Task: estimate the r²SCAN+D3(BJ) result for SbAs3Se6 (No. 26).
Answer: mean atomic volume 25.5 Å^3/atom

Q: What does r²SCAN give for Fe substituting for Cu in 2H-ScCuO2 (P63/mmc) (1 in 8)?
A: The total magnetic moment per cell is 3 μ_B and the largest on-site spin moment is 2.800 μ_B.

Q: What does TASK give for Mn substituting for Ge in Zr3GeO8 (I-42m) (1 in 4)?
A: The total magnetic moment per cell is 3.018 μ_B and the largest on-site spin moment is 3.026 μ_B.

Task: estimate the r²SCAN result for a sheet of SnCl2 (C2/m) (2 layers).
Answer: direction-averaged hole mass mh (harmonic mean) 1.743 m_0

Task: estimate the PET-OMAD-S (machine-learned potential) result for the ZrIrPtZn (1 0 0) surface (No. 119) (6.1 Å film).
Answer: surface formation energy 2.08 J/m^2

Task: estimate the HSE result for Ge substituting for P (site 1 of 3) in Ga7P3As2Sb2 (Cm) (1 in 9).
Answer: calculated widest DOS gap near the Fermi level EF 0.416 eV and calculated energy gap between occupied and unoccupied states 0.000 eV

Q: What does HSE give for the Cd2Hg2ZnSe5 (1 0 0) surface (No. 119) (6.4 Å film)?
A: The calculated Eg is 1.60 eV.

Q: What does PBEsol+DMFT give for a vanadium-for-molybdenum substitution in MoCuAl4 (No. 123) (1 in 4)?
A: The largest long-lived d-shell local moment in the paramagnetic state is 1.530 μ_B and the largest equal-time local magnetic moment of any d shell is 2.429 μ_B.

Task: estimate the GGA-PBEsol result for the Zr4Ru (1 0 0) surface (No. 87) (11.7 Å film).
Answer: D(E) averaged from about 0.2 eV below to about 0.2 eV above EF 1.254 states/eV per atom

Task: estimate the SCAN+rVV10 result for the (100) surface of YCo2Si2 (I4/mmm) (11.5 Å film).
Answer: D(E) averaged from about 0.2 eV below to about 0.2 eV above EF 0.658 states/eV per atom

Task: estimate the HSE result for Sr4P2ClBr (No. 10).
Answer: cell parameter a 7.730 Å, length of lattice vector b 4.446 Å, cell length c 7.703 Å, mass density 3.510 g/cm^3, mean nearest-neighbour (NN) spacing 3.071 Å and conventional-cell β 109.4 °

Q: What does PBEsol+DMFT give for C15 NbCo2?
A: The largest long-lived d-shell local moment in the paramagnetic state is 0.257 μ_B, the largest equal-time local magnetic moment of any d shell is 1.755 μ_B and the quasi-particle mass in units of the bare band mass is 1.399.

Task: estimate the DD-RSH-CAM result for LaTaO4 (Cmc21).
Answer: calculated widest DOS gap near the Fermi level EF 6.227 eV and calculated energy gap between occupied and unoccupied states 6.227 eV

Q: What does r²SCAN give for the Ir2PdGa3 (1 0 1) surface (No. 123) (8.4 Å film)?
A: The surface formation energy is 1.78 J/m^2.

Q: What does SevenNet-0 (machine-learned potential) give for CaHfZrIr2 (I-4m2)?
A: The mean atomic volume is 22.4 Å^3/atom.

Task: estimate the HSEsol result for Ti2NbAl9 (Immm).
Answer: D(E) averaged from about 0.4 eV below to about 0.4 eV above EF 0.283 states/eV per atom

Q: What does PBEsol+SOC give for Ni2GeO4 (nickel orthogermanate) (No. 227)?
A: The largest on-site spin moment is 1.542 μ_B and the maximum on-site orbital magnetic moment (absolute value) is 0.150 μ_B.
Measurements on Ni2GeO4 (Fd-3m) find an ordered moment of 2.2 μB (spinel, for Ni, neutron diffraction).

Task: estimate the r²SCAN+SOC result for the (10-11) facet of Pt (platinum) (No. 194) (8.6 Å film).
Answer: E_vac − EF 5.56 eV
Experiment gives Pt (Fm-3m) a work function of 5.36 eV (average value).

Q: What does r²SCAN give for a hafnium-for-gallium substitution in corundum-type gallium sesquioxide (25% Hf)?
A: The cell parameter a is 5.131 Å, the cell length c is 14.64 Å, the doped-site bond distance d_avg, averaged over the 6 nearest neighbours is 2.129 Å and the change in average atomic volume is 15.46 %.

Task: estimate the r²SCAN result for a neutral Ga-on-P antisite (site 1 of 6) in In5GaP6 (P3m1) (36-atom cell, from the pure elements).
Answer: energy of formation 2.46 eV

Q: What does HSE give for a neutral vacancy on the sulfur sublattice (next to 4 Cd) in Cd5ZnS2Te4 (No. 1) (24-atom cell)?
A: The calculated widest DOS gap near the Fermi level EF is 1.581 eV and the calculated energy gap between occupied and unoccupied states is 1.581 eV.

Task: estimate the HSE12s result for VCr8 (No. 139).
Answer: D(E) averaged from about 0.2 eV below to about 0.2 eV above EF 0.398 states/eV per atom

Task: estimate the r²SCAN result for the FeCo6Ni2 (0 1 0) surface (No. 71) (11.0 Å film).
Answer: E_vac − EF 4.48 eV

Task: estimate the GGA-PBEsol result for a neutral In vacancy (site 2 of 2) in KYIn2I6 (R3) (30-atom cell) (remark: doubtful: the moment doesn't fit the electron count, so bands are partly filled on this k-mesh).
Answer: total magnetic moment per cell 0.778 μ_B and largest on-site spin moment 0.237 μ_B